HCHO* → CH2* + O* on Ru(0001) with 1.9 chd per nm², 1.59 nm² cell, chd: 1,3-cyclohexadiene
functional: rev-vdW-DF2
breaking C-O bond distance at the TS: 1.82 Å
transition-state imaginary-mode wavenumber with immobile slab atoms, sign dropped: 584 cm-1
net Bader charge of the adsorbate at the transition state: -0.91 e
zero-point energy contribution to the forward activation barrier: -0.10 eV

reaction CH3OH* → CH3* + OH* on Rh(111) precovered with 1.9 (MeCp) per nm², cell cross-section 1.57 nm^2
functional: rev-vdW-DF2
breaking C-O bond distance at the TS: 1.96 Å
transition-state imaginary-mode wavenumber with immobile slab atoms, sign dropped: 596 cm-1
net Bader charge of the adsorbate at the transition state: -0.23 e
zero-point energy contribution to the forward activation barrier: -0.10 eV